Calculated properties

r2SCAN+U run on CaCoP4O12 (C2/c) finished: mean phonon frequency (Ca) = 231 cm-1, mean phonon frequency (Co) = 200 cm-1, mean phonon frequency (P) = 641 cm-1, mean phonon frequency (O) = 527 cm-1
r²SCAN run on RbMg(CO3)F (P-62m) (remark: signs depend on the cell's orientation) finished: piezoelectric stress coefficient (e11) = 0.09 C/m²
r2SCAN+U + spin-orbit coupling run on MgNiF6 (R-3), electrons (remark: The electrons are so heavy that they may hop rather than move in bands, which the calculation assumes) finished: Seebeck coefficient at 300 K (doping 1e+18 per cm³) = -830 μV/K, Seebeck coefficient at 300 K (doping 1e+19 per cm³) = -632 μV/K, Seebeck coefficient at 300 K (doping 1e+20 per cm³) = -434 μV/K, Seebeck coefficient at 300 K (doping 1e+21 per cm³) = -237 μV/K
r²SCAN run on YScWO6 (P-31c) finished: calculated band gap = 3.77 eV
r2SCAN+rVV10 run on 3R-zirconium dichloride, 300 K finished: median speed (heat carriers along the worst direction) = 1.6 km/s, median lifetime (heat carriers along the worst direction) = 48 ps
r²SCAN run on AgMgIrF6 (P-31c), 600 K finished: frequency below which heat is carried in 100 nm grains (50%) = 47 cm-1, frequency below which heat is carried in 100 nm grains (90%) = 170 cm-1
r2SCAN+U and HSE06 run on lithium titanium pyrophosphate (P2_1) finished: largest longitudinal e = 0.34 C/m², largest longitudinal d = 2.8 pC/N, largest shear d = 4.4 pC/N, size of hydrostatic d = 4.9 pC/N, largest longitudinal g = 47.6 mV m/N, largest thickness coupling k2 = 1.3 %
r²SCAN run on Er3CuGeS7 (P63) finished: elastic constant (C11) = 134 GPa, elastic constant (C12) = 43.5 GPa, elastic constant (C13) = 55.2 GPa, elastic constant (C33) = 67.3 GPa, elastic constant (C44) = 40.9 GPa
HSE run on NbSeO5 (P1) finished: electronic permittivity = 3.89, refractive index = 1.97, birefringence = 0.314, reflectance below the gap = 0.107, electronic polarisability = 11.1 Å³ per formula unit
r²SCAN run on EuOs2P2 (I4/mmm) finished: percent change of axes for 1 percent of volume (a) = 0.06, percent change of axes for 1 percent of volume (c) = 0.88
r2SCAN+rVV10 run on Al4(P2S6)3 (C2) finished: rms displacement at 298 K (S, a) = 0.096 Å, rms displacement at 298 K (S, b) = 0.097 Å, rms displacement at 298 K (S, c) = 0.118 Å
r2SCAN+rVV10 run on Ga2I3 (P2_1/c) (remark: without LO-TO splitting) finished: highest zone-center phonon = 291 cm-1
r²SCAN run on calcium metaborate(I) finished: highest polar longitudinal frequency = 1603 cm-1
r2SCAN+U run on ZnMnGeO4 (Pnma) finished: vibrational free energy (50 K) = 64 meV/atom, vibrational free energy (100 K) = 62 meV/atom, vibrational free energy (200 K) = 52 meV/atom, vibrational free energy (298 K) = 34 meV/atom, vibrational free energy (600 K) = -57 meV/atom, vibrational free energy (1000 K) = -233 meV/atom
r²SCAN run on Y3NS3 (Pnma) finished: rms displacement at 298 K (S, a) = 0.085 Å, rms displacement at 298 K (S, b) = 0.084 Å, rms displacement at 298 K (S, c) = 0.096 Å
r²SCAN run on YbZnIn (P6_3/mmc) finished: states at Fermi level with spin-orbit coupling = 1.12 per eV per atom
r²SCAN run on chantalite (CaAl2SiO4(OH)4) finished: mean phonon frequency (Ca) = 226 cm-1, mean phonon frequency (Al) = 431 cm-1, mean phonon frequency (H) = 1689 cm-1, mean phonon frequency (Si) = 591 cm-1, mean phonon frequency (O) = 497 cm-1
r2SCAN + spin-orbit coupling run on SrZn2WN4 (I-42m), p-type carriers finished: Seebeck coefficient at 300 K (doping 1e+18 per cm³) = 606 μV/K, Seebeck coefficient at 300 K (doping 1e+19 per cm³) = 409 μV/K, Seebeck coefficient at 300 K (doping 1e+20 per cm³) = 222 μV/K, Seebeck coefficient at 300 K (doping 1e+21 per cm³) = 100 μV/K
r2SCAN+rVV10 run on Ba2YInS5 (Cmc2_1) finished: mean phonon frequency (Ba) = 91 cm-1, mean phonon frequency (Y) = 147 cm-1, mean phonon frequency (In) = 121 cm-1, mean phonon frequency (S) = 219 cm-1
PBEsol + spin-orbit coupling run on 1T-tantalum carbosulfide finished: resistivity rise at 300 K = 0.38 % per K, resistivity at 77 K = 7.4 μΩ cm, resistivity of 8nm wire along best of three axes at 300 K = 44 μΩ cm, current weighted mean free path at 300 K = 4.8 nm, Drude lifetime at 300 K = 6.9 fs, electronic thermal conductivity by Wiedemann Franz at 300 K = 16 W/(m K)
r2SCAN+U and HSE06 run on MnB2O4 (C2/c) finished: strongest infrared line = 1001 cm-1, strongest infrared line's intensity = 1851 km/mol, total infrared intensity = 6327 km/mol, highest polar longitudinal frequency = 1244 cm-1
r²SCAN run on cobalt carbodiimide (P6_3/mmc) finished: rms displacement along one axis at 0 K (Co) = 0.042 Å, rms displacement along one axis at 0 K (C) = 0.055 Å, rms displacement along one axis at 0 K (N) = 0.060 Å
HSE06 + spin-orbit coupling run on LaSc3S6 (P2_1/m), conduction-band electrons finished: Seebeck coefficient at 900 K (doping 1e+18 per cm³) = -589 μV/K, Seebeck coefficient at 900 K (doping 1e+19 per cm³) = -391 μV/K, Seebeck coefficient at 900 K (doping 1e+20 per cm³) = -199 μV/K, Seebeck coefficient at 900 K (doping 1e+21 per cm³) = -52 μV/K
r²SCAN run on MgZnS2 (Pmc21) finished: largest Pockels coefficient = 0.41 pm/V, largest n3r = 3.98 pm/V, largest n3r over the permittivity along the field = 0.52 pm/V